DFT results

pristine Cu2O(111), surface Cu atom (bonded to O, and to O of the adsorbate; 0.6 Å below the adsorbate-free surface's top heavy atom; one of 2 alike) beside reacted hexafluoroacetylacetone (enol) (split into C5HF6O2 (on Cu) and H (on O)), θ = 0.81 nm⁻² by PBEsol ΔSCF on r2SCAN+rVV10 geometries (remark: its lab check passed, but had no case like this; another termination may be more stable; the surface is metastable, as it has a lower form; includes a rearrangement of the slab; other products may be lower; less sure for a transition metal in a compound) -> Cu 2p3/2 binding energy shift relative to the substrate peak 0.23 eV